First-principles data

Formula; Case; Theory; Number of Sb lattice sites left unoccupied; Number of Te lattice sites left unoccupied; Number of surviving interstitials, off-site atoms and antisites; Number of atoms that replaced another atom of the same element; Final distance of the primary recoil atom from its original lattice site [Å]
antimony(III) telluride; Te primary knock-on atom (PKA), tetradymite structure, bonded to 3 Sb, 140-atom cell at 0 K, at r2SCAN+rVV10's lattice, kicked along [0.93 -1 0.07 0.06], 19° from pointing at a bonded neighbour, on a line that passes 1.0 Å from the Sb atom 2.8 Å ahead, one trajectory after a recoil of 18.8 eV; r2SCAN molecular dynamics; 0.00; 1; 2; 0.00; 4.4